Simulation summary

ωB97M-V//ωB97X-D3(BJ) gives the gas-phase dissociation In(OMe) → In + OCH3 (remark: not checked against measurements) a BDE at 0 K of 3.35 eV.
ωB97X-D3(BJ) gives the protonolysis reaction WOCl4(g) + N2H4(g) → WO(NH2NH)Cl3(g) + HCl(g) a distance between the newly bonded W and N atoms in the first product of 1.97 Å, a MBO(W–N) for the new bond in the first product of 1.53, a q_Hirshfeld(W) in product 1 of 0.64 e, a H-Cl distance (new bond, second product) of 1.28 Å and a H–Cl Mayer bond order in the second product (new bond) of 0.99.
ωB97M(2)//PBE0-D3(BJ) predicts that the gas-phase reaction GeCl3(Me-amd) → GeCl2(Me-amd) + Cl (Me-amd: N,N'-dimethylacetamidinato) has a reaction enthalpy for bond cleavage at 298 K of 372.9 kJ/mol.
r²SCAN-D4//ωB97X-D3(BJ) gives the gas-phase ion-pair formation e⁻ + Mo(CO)(N2) → Mo(N2)⁻ + CO⁺ + e⁻ (remark: not checked against measurements; a ground state's spin is unsure) a minimum energy thermochemically required for the reaction at 0 K of 15.16 eV.
ωB97M-V//ωB97X-D3(BJ) predicts that the dissociation of Hf(NCO)2⁺ into Hf(NCO) and NCO⁺ in the gas phase (remark: not checked against measurements) has a reaction energy for dissociation at 0 K of 9.80 eV.
LDA predicts that wurtzite AlN with Mg on 16.7% of the cation sites and Hf on 16.7% of the cation sites ((0001) film at -2% biaxial strain, one quasi-random Al32Mg8Hf8N48 cell, single domain) (remark: the same calculation in r2SCAN+rVV10 missed its lab check) has a piezoelectric charge constant d33,f of a clamped film, perpendicular to the film plane of 7.13 pm/V.
ωB97M-V/C-PCM//B3LYP-D4 gives the rupture of the Si–N bond of Si(OH)3-NH2 (a molecular model of silicon nitride) by the OH⁻ anion together with the N(CH3)4⁺ cation in water (3 further explicit waters, etchant at 1 mol/L, its parts already together, associative path) (remark: this method missed its lab check; the change with temperature is unreliable; ωB97M-V's Si-N barriers are far below those from measured etch rates) a log10 of the per-bond transition state theory rate in s⁻¹ at 80 °C with 1 M preformed etchant complex of 3.6.
PBEsol ΔSCF on r²SCAN+rVV10 geometries predicts that a Cl atom (in Cl2Si; bonded to Si) of reacted Si2Cl6 (split into Cl3Si2 (on Co) and 3 × Cl (on Co)) on bare Co(0001) (coverage 1.19 per nm²) (remark: its lab check passed, but had no case like this; other products may be lower) has a Cl 2p3/2 core-electron binding energy (CEBE) from E_F on a scale anchored to one measured line of 198.97 eV.
r²SCAN gives an O atom (bonded to 1 In, 1 Ga and 1 Zn; 3.74 Å from the defect) at an O vacancy (charge +2; the missing O was bonded to 2 In, 1 Ga and 1 Zn; nearest metals Zn at 2.2 Å, In at 2.5 Å, In at 2.6 Å, Ga at 3.0 Å and Ga at 3.3 Å) in amorphous InGaZnO4 of low density (5.53 g/cm³) (remark: not checked against measurements; a learned potential made the glass; includes a lasting rearrangement of the glass; without the cell's charged background, about 0.2 eV higher per unit of positive charge; with the core hole its sign may differ) an initial-state O 1s binding energy relative to the average for oxygen in the defect-free film of -0.18 eV and an initial-state contribution to the O 1s binding energy shift, referenced to the same atom with no defect present of 0.00 eV.
DD-r²SCAN predicts that a vacancy of Be next to a vacancy of O in wurtzite BeO (space group P63mc) (in its lowest form at each charge) (remark: not checked against measurements) has a V_rel (q = -2, E_F = VBM) of 2.4 Å3, a relaxation volume ΔV_rel of the -2 charge state, Fermi energy at the conduction band edge of -13.9 Å3, a sensitivity of the defect formation energy to biaxial tensile strain in the (001) plane, charge state -2, electron chemical potential at the VBM of -158 meV/% and a rate of change of formation energy with axial tensile strain, stress applied along [100] only, charge -2, electron chemical potential at the valence band maximum of -59 meV/%.
CCSD(T)//ωB97X-D3(BJ) gives the gas-phase dissociation NSi2H6 → SiH3NSiH2 + H (parent molecule: disilylaminyl radical) (remark: not checked against measurements) a BDE at 0 K of 1.66 eV.
r²SCAN predicts that N on O's site in amorphous In-Ga-Zn oxide (In:Ga:Zn = 1:1:4) (at an O site originally bonded to Ga at 1.82 Å, Zn at 1.89 Å, Zn at 1.92 Å) (remark: a learned potential made the glass; not checked against measurements, and a related check on crystals missed; a single hole may be bound too weakly; one site in one model; in a larger cell the conduction band may take its electrons; the holes would rather be in the valence band) has an effective U parameter (correlation energy) of 1.96 eV.
transition-state theory on rev-vdW-DF2//r²SCAN+rVV10 gives the reaction Ru(tmm)(CO)3 → C7H5O3Ru* + H* (by C-H scission; Ru(tmm)(CO)3 = tricarbonyl(trimethylenemethane)ruthenium) at a full inhibitor layer of butanal (bound by butanal → C4H7O* + ½ H2; 4.0 per nm²) on bare W(110) (1.48 nm² cell, gas at 10 Pa) (remark: not checked against measurements; an unconfirmed saddle; the inhibitors move aside, over an unknown barrier; with estimated vibrations) a log10 of the rate constant from the adsorbed state in s⁻¹ at 250 °C of -8.6.
HSE06-D3(BJ)//r²SCAN+rVV10 gives the reaction O-H* + Hf(NMe2)4 → O-Hf(NMe2)3* + HNMe2 (Hf(NMe2)4 = tetrakis(dimethylamido)hafnium) at a full inhibitor layer of 1,3-dimethylimidazol-2-ylidene (bound by IMe + H* → C5H9N2*; 0.8 per nm²) on amorphous HfO2 with 6.7 OH per nm² (1.19 nm² cell) (remark: not checked against measurements; one patch of a glass that a learned potential made) an apparent barrier (transition state vs. separated reactants) of -1.98 eV, a transition-state destabilization by the inhibitor (positive if raised), inhibited minus uninhibited surface at their respective best sites of 0.07 eV, a ΔE_r for forming the adsorbed products from the non-interacting reactants of -3.37 eV and a reaction energy from the separated reactants to the separated products of -2.32 eV.
HSE06 ΔSCF on r²SCAN+rVV10 geometries predicts that an O atom (bonded to C, and to Al of the surface; accepting an H bond from O) of intact adsorbed hexafluoroacetylacetone (enol) on bare α-Al2O3(0001) (coverage 0.73 per nm²) (remark: its lab check passed, but had no case like this; at best metastable, as a reacted form is lower; a bond of the surface opens) has an O 1s core-level binding energy (CLBE, from the surface's pre-adsorption vacuum level, aligned to one measured peak) of 537.36 eV and an O 1s binding energy shift relative to the substrate peak of 2.12 eV.
dielectric-dependent range-separated hybrid r²SCAN predicts that O_ad on free-standing ML 2H-MoSe2 (remark: the defect holds the carrier little better than the perfect sheet does; the same atoms are lower as another defect; a charge is only barely stable; such values missed their lab check) has a (0/-1) defect level above the top of the valence band of 2.41 eV, a (0/-1) defect level below the bottom of the conduction band of 0.02 eV and an ε(0/-1) − E_vac of -3.57 eV.
transition-state theory on r²SCAN+rVV10 predicts that the reaction AlMe2(OiPr) → AlMe(OiPr)* + Me* (AlMe2(OiPr) = isopropoxodimethylaluminium) at a full inhibitor layer of acetic acid (bound by AcOH → C2H3O2* + ½ H2; 6.7 per nm²), less one molecule per cell, on pristine Cu(111) (1.48 nm² cell, gas at 10 Pa) (remark: not checked against measurements; an unconfirmed saddle; the inhibitors move aside, over an unknown barrier; with estimated vibrations) has a log10(ν / s⁻¹) of the reaction out of the adsorbed state at 250 °C of 13.1 and a log10 of the rate constant from the adsorbed state in s⁻¹ at 250 °C of 4.4.
r²SCAN-D4//PBE0-D3(BJ) predicts that gaseous Fe(dmae)2 (dmae: 2-dimethylaminoethoxo) (remark: a ground state's spin is unsure) has a relative energy of the triplet spin state with respect to the quintet of 4.8 kJ/mol and an energy of the broken-symmetry singlet relative to the quintet of 41.5 kJ/mol.
r²SCAN+SOC predicts that CaAuIn (space group Pnma, #62) (r2SCAN structure, axes b < a < c) has a ⟨v_F⟩ of 5.74 ×10⁵ m/s.
RPBE//rev-vdW-DF2 predicts that an adlayer of atomic Si on Si-terminated IrSi(011) (axes b < a < c) (1.57 nm² cell) (remark: not checked against measurements) has an E_form per adsorbate (mean, 0.6 nm⁻², reference states SiH4(g), H2(g)) of -0.51 eV, an E_form per adsorbate (mean, 2.5 nm⁻², reference states SiH4(g), H2(g)) of -0.46 eV, an E_form per adsorbate (mean, 7.6 nm⁻², reference states SiH4(g), H2(g)) of -0.28 eV, an E_form per adsorbate (mean, 10.2 nm⁻², reference states SiH4(g), H2(g)) of -0.19 eV, an E_form per adsorbate (mean, 12.7 nm⁻², reference states SiH4(g), H2(g)) of -0.13 eV and an E_form per adsorbate (mean, 16.5 nm⁻², reference states SiH4(g), H2(g)) of -0.03 eV.
r²SCAN gives polar o-ZrO2 with 3.12% of the cations replaced by Ba and 1.56% of the O sites left vacant as compensation ((001) film at -3% biaxial strain, one quasi-random Zr31BaO63 cell, single domain, axis 1 the long one and 3 along the polarization as counted from fluorite) (remark: not checked against measurements) a 31 component of the piezoelectric stress tensor e of -0.70 C m⁻², a 32 component of the piezoelectric stress tensor e of -2.20 C m⁻², a 15 component of the piezoelectric stress tensor e of -0.03 C m⁻² and a 24 component of the piezoelectric stress tensor e of 0.80 C m⁻².
r²SCAN gives β-Ga2O3 (tetrahedral Ga site) a Ga self-force constant along the softest principal axis of 19.5 eV/Å², an on-site force constant of Ga along the intermediate principal axis of 24.7 eV/Å² and an on-site force constant of Ga along the stiffest direction of 26.8 eV/Å².
HSE06 predicts that Sb_{Al} in AlN (charge +2) has a Sb self-force constant along the softest principal axis of 33.1 eV/Å², an on-site force constant of Sb along the intermediate principal axis of 37.8 eV/Å² and an on-site force constant of Sb along the stiffest direction of 37.8 eV/Å².
transition-state theory on optB88-vdW//r²SCAN+rVV10 predicts that the reaction O-H* + HfCp2Me2 → O-Hf(C5H5)2Me* + CH4 (HfCp2Me2 = bis(cyclopentadienyl)dimethylhafnium) on OH-terminated amorphous TiO2 (4.1 OH nm⁻²) (1.46 nm² cell, gas at 10 Pa) (remark: r2SCAN+rVV10 missed its lab check on sticking probabilities; one patch of a glass that a learned potential made) has an Arrhenius activation energy for reaction from the adsorbed state (250 °C) of 0.21 eV, a log10 of the rate constant from the adsorbed state in s⁻¹ at 250 °C of 9.7, a log10 of the back-reaction rate constant in s⁻¹ at 250 °C of -11.8 and a log10 of the reaction probability at 250 °C of 0.0.
LAK on r²SCAN geometries gives a Zn atom (bonded to 5 O; 3.90 Å from the defect) at interstitial H (charge -1; as H on metal; nearest metals Zn at 1.6 Å, Zn at 1.7 Å, In at 2.9 Å, In at 3.1 Å and Zn at 3.3 Å) in amorphous oxide with a metal composition of In:Ga:Zn = 2:1:3 (remark: such values missed their lab check; a learned potential made the glass; usually not the lowest form at this charge) a QCC C_Q for Zn-67 of 19.9 MHz.
detailed balance with unit sticking on optB88-vdW//rev-vdW-DF2 predicts that MoF6 adsorbed on the (110) facet of Mo3Si with Si as the terminating layer (remark: the same calculation in rev-vdW-DF2 missed its lab check on binding energies) has a log10 of the desorption rate constant in s⁻¹ at 200 °C of -7.8, a log10 of the desorption rate constant in s⁻¹ at 300 °C of -3.8 and a log10 of the desorption rate constant in s⁻¹ at 400 °C of -1.0.
r²SCAN+rVV10 gives H2O adsorbed on a full inhibitor layer of butylphosphonic acid (bound by BuPO3H2 + OH* → PC4H10O3* + H2O; 0.7 per nm²) on SiOCH model surface of methylated a-SiO2 (2.8 Si-CH3/nm², 1.4 OH/nm²) (1.45 nm² cell) (remark: this method missed its lab check on layers' densities and losses; one patch of a glass that a learned potential made; the slab may have a lower form) an adsorption energy of the intact molecule, negative when bound of -0.56 eV.
ωB97X-D3(BJ) gives the transition state of the gas-phase reaction HfCl4 + B(OH)(OSiH3)2 → Hf(OB(OSiH3)2)Cl3 + HCl (singlet path; second reactant: a molecular model of boron's hydroxyl; surface modeled: silica) (remark: another of the model's groups binds in the highest saddle, which may lie too low) a forming H–Cl bond length of 1.43 Å and a Mayer bond index for the forming H-Cl bond of 0.68.
PW6B95-D3(BJ)//ωB97X-D3(BJ) gives the gas-phase ligand exchange SiH2Cl2 + AlI3 → SiHCl2I + AlHI2 (remark: not checked against measurements; the saddle lies below the separated products) a ΔH‡(298 K) relative to separated reactants on the singlet surface of 63.0 kJ/mol.
r²SCAN+rVV10 gives HfBr4 adsorbed at the bare (001) face of monoclinic WO3 (coverage 0.92 per nm², intact) a net QTAIM charge of the adsorbate of 0.14 e and a vacuum-level change caused by the adsorbate of 0.33 eV.
ωB97M-V/SMD//B3LYP-D4 with no outer waters gives the aqueous conversion of [In(HSO4)(H2O)5]²⁺ (octahedral, singlet, ligand bound by 1 sulfuryl O, protonated at sulfuryl O) to [In(HSO4)(H2O)6]²⁺ (capped trigonal prismatic, singlet, ligand bound by 1 sulfuryl O, protonated at sulfuryl O) (balanced by liquid water; ligand, in any protonation state: sulfate) (remark: not checked against measurements) a standard Gibbs free energy change at 25 °C of 15.8 kJ/mol.
PBEsol gives off-center Cl on Al's site in CuAl2 (space group I4/mcm, #140) (remark: not checked against measurements) an E_f − E_f,min for Cl sites, Cu-rich limit bounded by zero native defect formation energy of 0.00 eV, an E_f − E_f,min for Cl sites, Al-rich limit bounded by zero native defect formation energy of 0.08 eV and an E_f − E_f,min for Cl sites at mid-range chemical potentials of 0.00 eV.